Computed values

F interstitial in 5:1:3 (In:Ga:Zn) amorphous In-Ga-Zn oxide, at a site where it rests at charge -1 as a fluoride ion, with F bonded to Ga at 2.10 Å, In at 2.33 Å, Zn at 2.35 Å, In at 2.48 Å, Fermi level at the conduction band minimum, against ½F2 by HISS (remark: a learned potential made the glass; not checked against measurements; one site in one model) -> formation energy of the defect in the -1 charge state -3.69 eV
reaction 2 [Al(CH3)2Cl]2(g) + NiCl2(g) → NiAl(s) + 3 Al(CH3)Cl2(g) + 5 CH3(g) by CCSD(T) with measured sublimation enthalpies and rev-vdW-DF2's formation energy of the solid -> heat of reaction at 298 K (ΔH) 6.67 eV
PbZrO$_{3}$ (Pbam), Li incorporated on the Pb sublattice, Wyckoff site 4g, coordinated by 4 O atoms, average bond length 2.50 Å, chemical potentials set to those of the pure elements by hybrid DFT (HSE06) (remark: not checked against measurements) -> defect formation energy at mid-gap -1.50 eV, favoured charge state with the Fermi energy at the middle of the band gap -1 e, defect formation energy of the +3 charge state for E$_{F}$ at the valence band edge -1.61 eV, defect formation energy of the -1 charge state for E$_{F}$ at the valence band edge 0.46 eV
gas-phase reaction In(SiH3)Cl2 → InCl2 + SiH3 by a collision-limit estimate on ωB97M(2)//PBE0-D3(BJ) (remark: not checked against measurements) -> log₁₀ of the upper-bound high-pressure-limit rate coefficient in s⁻¹ at 200 °C -10.9, log₁₀ of the upper-bound high-pressure-limit rate coefficient in s⁻¹ at 300 °C -5.9, log₁₀ of the upper-bound high-pressure-limit rate coefficient in s⁻¹ at 400 °C -2.4
fluorinated α-Al$_{2}$O$_{3}$(0001) with 10.2 F/nm², ligand transfer F* + Ga(NMe2)3 → NMe2* + GaF(NMe2)2, which hands NMe2 to a top Al atom (originally bonded to 2 O and 2 F), A = 1.37 nm² per surface cell by r2SCAN+rVV10 (remark: the saddle may be that of another motion; the starting site has a lower form) -> zero-point vibrational energy correction to the barrier from the adsorbed state -0.04 eV, change in zero-point energy from the separated reactants to the transition state 0.00 eV
GaAs, Si diffusing interstitially, path: the lowest for long-range travel, charge 0 by hybrid DFT (HSE06) (remark: a rival form or path lies close; the same calculation in r2SCAN missed its lab check) -> migration volume ΔV$_{m}$ = ∂E$_{m}$/∂P -2.4 Å3, lowest slope of migration energy vs. tensile biaxial strain in the (001) plane among hop orientations -15 meV/%, rate of change of the diffusion barrier with equibiaxial tensile strain in the (001) plane, highest value over orientations 68 meV/%, lower limit over orientations of the slope of hopping barrier versus tensile strain, uniaxial loading along [110] -11 meV/%, max. dE_m/dε over orientations (uniaxial stress ∥ [110], tensile ε > 0) 38 meV/%
vacuum-separated HfO$_{2}$ (001) slab containing 6 cation planes and constructed from the tetragonal structure (space group P42/nmc), indexed with a = 3.6 Å, b = 3.6 Å, c = 5.2 Å, coverage of 2 HF per 25 Å² on each surface by one-shot HSE06 on r2SCAN+rVV10 orbitals and geometries (remark: not checked against measurements; the bare film is only metastable; it may have no barrier to the lower form; only metastable) -> average adsorption energy E$_{ads}$ per HF molecule, referenced to the clean slab (negative if favourable) -1.414 eV
amorphous hydrogenated silicon carbide (a-SiC:H) containing 42 at.% hydrogen (Si$_{40}$C$_{44}$H$_{60}$ model), reaction Si-C + CH3OH → Si-OCH3 + H-C of one molecule with one Si-C bond, at one 1.88 Å bond picked for a low transition state, with the attacked Si bonded to 4 C, and the leaving C to 4 Si at angles of 85°, 119° and 137° to the bond, with the molecule beside it, before it reacts by r2SCAN+rVV10 (remark: the glass is a bond-switching model) -> net atomic charge on the attacked Si (Bader) 2.74 e, Bader charge q(C) of the leaving atom -2.78 e, Bader charge on the O atom of the molecule -1.19 e, net atomic charge of the transferred H from Bader analysis 0.61 e